First-principles data

Q: What does HSE06 give for the Ge_Al–Vac_Al pair in AlN (aluminium nitride) (charge -1, spin 1/2, about Cs symmetry, nucleus: Al with 4 N at 1.87 to 1.91 Å, 1.87 Å from the atom with the most spin)?
A: The ²⁷Al CQ is 5.17 MHz, the EFG asymmetry parameter η is 0.09, the Voronoi atomic spin population ρ is 0.000 electrons, the s-orbital spin population in the atom's PAW sphere is -0.003 electrons, the Np↑ − Np↓ in the atom's PAW sphere is -0.005 electrons and the integrated d spin density inside the atomic PAW sphere is 0.004 electrons.

Q: What does DD-PBE0 on HSE06 geometries give for N on O's site next to a vacancy of Al in theta-Al2O3 in C2/m (charge -3, spin 1/2, on the Al site with 4 O at a mean 1.77 Å and the O site with 3 Al at a mean 1.83 Å, about Cs symmetry, nucleus: Al with 6 O at 1.84 to 1.97 Å, part of the defect, 3.87 Å from the atom with the most spin)?
A: The ²⁷Al CQ is 5.15 MHz and the Voronoi atomic spin population ρ is 0.000 electrons.